orthorhombic Ca2Si; r²SCAN; density 2.18 g/cc; decomposition energy ΔEd (compound minus competing phases) -43 meV/atom; crystal binding energy relative to isolated atoms 3.49 eV/atom [measured: density 2.17 g/cm³ (PbCl2 type)]
intermetallic Th2TcAl3 (space group P6_3/mmc); r²SCAN; modulus of rigidity 60 GPa; E-modulus 153 GPa
gallium aluminum oxide Ga2Al4O9 (space group C2/m); HSE06; calculated energy band gap 5.5 eV
intermetallic PdAu3In (space group Cmcm); the RPA on formation and cohesion (on r2SCAN's orbitals) (remark: from fcc In); ΔEf^RPA -0.27 eV/atom
copper magnesium indium sulfide CuMg2InS4 (space group I-42m); r²SCAN; modulus of rigidity 23 GPa; E-modulus 62 GPa
tetragonal BFe2 (space group I4/mcm), (110)-oriented surface; r²SCAN; surface energy γ 3.0 J/m2
CuAu-type NiPt, (101)-oriented surface; r²SCAN; surface energy γ 1.8 J/m2
Al2MgN4Si (space group Pmn2_1), (120)-oriented surface; r²SCAN; surface energy γ 2.2 J/m2